DFT results

[DFT-PBEsol] Bi2SeTe2, free-standing 2D crystal, +2.4% biaxial strain in its plane: me* = 0.08 mₑ
[DFT-PBEsol] lanthanum indium iron oxide La2InFeO6 in R-3, No. 148: E_f = -2.49 eV/atom
[DFT (LDA)] Pb4SSe2Te in R3m, No. 160, -0.5% biaxial strain in the (0001) plane: directional harmonic mean hole mass ⟨1/mh*⟩⁻¹ = 0.115 mₑ
[PBE+D3(BJ)] Se2Te4Ti3 in P3m1, No. 156, +1.5% uniaxial strain along [11-20]: V/N = 23.8 A^3/atom